GGA-PBEsol predicts that CdHgSn2S4 in P3m1 has a calculated density of 5.494 g cm⁻³, an average nearest-neighbor distance ⟨d_NN⟩ of 2.666 Å, a lattice constant a of 4.616 Å, a length of lattice vector c of 11.12 Å and a mean distance between the tin site and the 4 closest atoms of 2.696 Å.

GGA-PBE predicts that monoclinic Hg3Cd5Te8 in #8 has a lattice constant a of 30.73 Å, a lattice constant b of 4.700 Å, a length of lattice vector c of 8.117 Å, a calculated density of 6.211 g cm⁻³, an average nearest-neighbor distance ⟨d_NN⟩ of 2.869 Å and a lattice parameter β (conventional cell) of 94.95 deg.

HSE predicts that 2H-SiC in P63mc has a calculated minimum direct energy gap of 5.052 eV. Experimentally, SiC (3C, F-43m) has a smallest direct gap of 6.0 eV (298 K).

GGA-PBE gives hexagonal AlGaIn2Se6 in #187 a formation energy per atom of -0.5 eV per atom.